r2SCAN+U gives Sr3YCo2O8 (Pm) a Bader partial charge averaged over Sr sites of 1.59 e, a Bader partial charge averaged over Y sites of 2.22 e, a Bader partial charge averaged over Co sites of 1.59 e and a Bader partial charge averaged over O sites of -1.27 e. DFT-r2SCAN predicts that YCoGe3 (Cmmm) has a Bader partial charge averaged over Y sites of 1.70 e, a Bader partial charge averaged over Co sites of -0.56 e and a Bader partial charge averaged over Ge sites of -0.38 e. DFT-r2SCAN gives Mg2HfPd8 (C2/m) a Bader partial charge averaged over Mg sites of 1.59 e, a Bader partial charge averaged over Hf sites of 1.87 e and a Bader partial charge averaged over Pd sites of -0.63 e. r2SCAN+rVV10 predicts that C6H6BiCl4N3 (P-1) has a Bader partial charge averaged over Bi sites of 1.72 e, a Bader partial charge averaged over C sites of 0.14 e, a Bader partial charge averaged over N sites of -0.51 e, a Bader partial charge averaged over H sites of 0.25 e and a Bader partial charge averaged over Cl sites of -0.64 e.